Simulation summary

tetragonal Mg$_{2}$SiO$_{4}$ (#122), pressure: 3 GPa; PBEsol; calculated minimum vertical band gap: 5.029 eV; vs expt.: Mg2SiO4 (forsterite, olivine, Pnma) at ambient pressure: band gap 8.8 eV (approximate)